Crystal, Symmetry, Theory, Result
Sr2Sc2Sn2O, I4/mmm, r²SCAN, enthalpy of formation -1.53 eV per atom
Ti₂I₃Cl, Pmn2₁, r2SCAN+U+rVV10, absolute local spin moment on Ti including SOC 1.57 Bohr magnetons
HfTi₂GaC, P4/mmm, r²SCAN, wavelength of the reflectance dip 750 nm; dip reflectance 41 %
Nb₂Rh₂GaSb, I4̄2d, r²SCAN, conduction-band density-of-states effective mass 0.42 m_e; NC (300 K) 6.8e+18 per cm³; ΔE to next CB 0.00 eV; hole effective mass 0.50 m_e; valence-band density-of-states effective mass 0.89 m_e; hole effective density of states (Nv) at 300 K 2.1e+19 per cm³
Zr₂RhAl₃, R3̄m, r²SCAN, enthalpy of formation -0.79 eV per atom
Ni₈Si₂As, C2/m, r²SCAN, product of resistivity and electron mean free path along the least favourable axis 16.2 ×10⁻¹⁶ Ω m²
C₁₆H₁₅, P1̄, r2SCAN with spin–orbit coupling, valence-band spin splitting 0.00 meV; spin-splitting coefficient αVB 0.00 eV Å; energy separation of the spin-split conduction bands 0.00 meV; conduction-band spin-splitting coefficient α 0.00 eV Å
Sr₂CaN, Immm, r2SCAN+rVV10, Im ε_inter at ħω = 0.5 eV 12; Im ε_inter at ħω = 0.75 eV 5.6; Im ε_inter at ħω = 1 eV 7.4; Im ε_inter at ħω = 1.25 eV 6.9; Im ε_inter at ħω = 1.5 eV 4.2; Im ε_inter at ħω = 2 eV 3.1
SnPTe₃, Pc, HSE, theoretical direct gap Eg^dir 1.22 eV; theoretical band gap with SOC 1.00 eV; theoretical smallest direct gap including spin–orbit coupling (SOC) 1.09 eV
Y2Ni3ZnSn4, P-4m2, r²SCAN, product of resistivity and electron mean free path along the least favourable axis 21.7 ×10⁻¹⁶ Ω m²
Co₂Ga₅, P6₃/mmc, r²SCAN, Co-3d N(EF) per eV per Co atom 0.23; Ga-4s N(EF) per eV per Ga atom 0.013; Ga-4p N(EF) per eV per Ga atom 0.056
strontium tantalum oxynitride, Pmn2₁, r²SCAN, VB1–VB2 splitting 0.00 eV
BaMnGa₂Ge, P4/mmm, r²SCAN, avg. Im ε_inter for λ from 800 to 2500 nm 19
LaRu₂C₂, Fddd, r²SCAN, occupation n_2p per C atom 3.1; occupied C 2p band center relative to the Fermi level -5.08 eV
C₁₃H₁₃ClO₅, C2, r2SCAN+rVV10, mean Bader effective charge QB of C 0.33 e; mean Bader effective charge QB of H 0.15 e; mean Bader effective charge QB of O -1.19 e; mean Bader effective charge QB of Cl -0.33 e
ScAsO₄·H₂O, P1̄, r2SCAN shifted to the HSE06 gap, long-wavelength index of refraction 1.70; electronic part of the relative permittivity (εel) 2.90; index of refraction at 589 nm 1.72; static electronic birefringence 0.034; birefringence at 589 nm 0.036; Abbe number Vd 52